DFT results

r²SCAN predicts that Ni3Zn22 (C2/m) has a D(EF) of 0.16 per eV per atom. r²SCAN+rVV10 gives Ba3La4Te8 (C2/m) a D(EF) of 0.36 per eV per atom. r²SCAN predicts that TiFeRh2 (P4/mmm) has a D(EF) of 0.77 per eV per atom. r²SCAN gives Ga3IrRu2 (P4/mmm) a D(EF) of 0.58 per eV per atom. r²SCAN predicts that Ga2In7Sn2 (C2/m) has a D(EF) of 0.41 per eV per atom. r²SCAN predicts that YZnGe2 (I4/mmm) has a D(EF) of 0.29 per eV per atom. r²SCAN predicts that Al4Ge2PtY (R-3m) has a D(EF) of 0.18 per eV per atom. r²SCAN gives Sc2Mg3Ag2Au (P-4m2) a D(EF) of 0.52 per eV per atom. r²SCAN predicts that BBr3Cl2Sc4 (C2/m) has a D(EF) of 0.42 per eV per atom. r²SCAN gives Ag5Al7 (Pm) a D(EF) of 0.30 per eV per atom. r²SCAN+rVV10 gives CrMoSe4 (P-6m2) a D(EF) of 0.11 per eV per atom. r²SCAN predicts that Ni15Si4V (P4/mmm) has a D(EF) of 0.28 per eV per atom. r²SCAN gives Ti2Nb3Pd (P-1) a D(EF) of 0.89 per eV per atom. r²SCAN gives CoIrMgTa (F-43m) a D(EF) of 0.33 per eV per atom. r²SCAN gives VNi9Zn2 (P4/mmm) a D(EF) of 0.55 per eV per atom. r²SCAN gives CoMgSb (R-3m) a D(EF) of 0.47 per eV per atom. r²SCAN predicts that Ge3Sc2Zn6 (P-62m) has a D(EF) of 0.18 per eV per atom. r²SCAN+rVV10 gives K2Se3U (C2/m) a D(EF) of 0.16 per eV per atom. r²SCAN gives Ca2Cu3In (Fmmm) a D(EF) of 0.58 per eV per atom. r²SCAN+rVV10 predicts that As3La8PTe4 (R-3m) has a D(EF) of 0.43 per eV per atom. r²SCAN predicts that Hf2TiCu (P4/mmm) has a D(EF) of 0.75 per eV per atom. r²SCAN gives MgZr2 (I4/mmm) a D(EF) of 0.77 per eV per atom. r²SCAN predicts that La3S7Sc2 (C2/m) has a D(EF) of 0.14 per eV per atom. r²SCAN+rVV10 predicts that BiSb2Sn2 (R-3m) has a D(EF) of 0.45 per eV per atom.